Pt5Tl (Cmmm, No. 65) was studied in GGA-PBEsol, where its N(E) within ~0.2 eV of EF equals 0.974 states/eV per atom, its isotropic shear modulus μ (Hill approximation) equals 47.41 GPa, its VRH Young's modulus equals 133.3 GPa, its Poisson's ratio (Hill) equals 0.406, its polycrystalline P-wave velocity equals 3.826 km s⁻¹ and its isotropic aggregate VS equals 1.522 km s⁻¹.

Within GGA-PBEsol, MgLaPtGe2 (I-4m2, No. 119) is found to have a minimum optical phonon frequency ω_min at the Γ point (imaginary modes negative) of 71.88 cm-1.

Ti3Ir2PdAl3 (P-62m, No. 189) was studied in GGA-PBEsol, where its V/N equals 15 A^3/atom.

Within RPA@r2SCAN, NaTlO2 (R3m, No. 160) is found to have an E_form of -1.2 eV atom⁻¹.

Within HSE, ScInSe2 (P63/mmc) (+2% biaxial strain in the (0001) plane) is found to have a minimum optical phonon frequency ω_min at the Γ point (imaginary modes negative) of 35.40 cm-1.

Within r2SCAN+rVV10, YMoGe (P4/nmm, No. 129) is found to have an E_form of -0.6 eV atom⁻¹.

Ba2LaTaO6 (R-3) (-3% biaxial strain in the (0001) plane) was studied in r2SCAN+D3(BJ)-ATM, where its minimum optical phonon frequency ω_min at the Γ point (imaginary modes negative) equals -73.64 cm-1, its average electronic part of the relative permittivity equals 4.319, its orientationally averaged refractive index in the long-wavelength limit equals 2.078 and its birefringence (ne − no) equals -0.017.

TaNb3RuN5 (P3m1, No. 156) was studied in HSE, where its N(E) within ~0.2 eV of EF equals 0.318 states/eV per atom.

Within HLE17, K2Na2STe (P4mm, No. 99) (remark: doubtful) is found to have a harmonic mean of the directional hole effective masses of 1.159 m0.

Rh2Cl2IBr3 (P1) was studied in rVV10, where its harmonic mean of the directional hole effective masses equals 3.018 m0, its isotropic shear modulus μ (Hill approximation) equals 11.35 GPa, its VRH Young's modulus equals 29.54 GPa, its highest zone-center phonon frequency of the computed cell equals 276.6 cm-1, its enthalpy of mixing ΔH_mix from the C2/m end members RhClI2 and RhClBr2 equals 1.783 meV per atom and its Poisson's ratio (Hill) equals 0.301.

Within r²SCAN, Cs2Na2SIBr (I4mm) is found to have a calculated VBM–CBM gap of 2.7 eV.

Within HISS, Y2ZnIn (P4/mmm, No. 123) (+1.2% strain applied along the [001] axis) is found to have a N(E) within ~0.2 eV of EF of 0.503 states/eV per atom, a mean Fermi velocity ⟨vF⟩ of 5.014 10⁵ m/s, an energy difference ΔE with respect to the unstrained lattice of 0.788 meV per atom and a stress along the uniaxial loading direction (positive for tension) of 0.841 GPa.